Formula & Functional & Remark & Segregation energy from its most stable site in bulk Ir (negative if bound) [eV] \\
\hline
diffusion of Al along the Σ9 (221)[1-10] symmetric tilt grain boundary of fcc Ir & r²SCAN & this method missed its lab check & -0.15 \\